Calculated properties

r2SCAN meta-GGA run on HfMoGe (Pnma), (112) surface finished: surface energy = 2.15 J/m2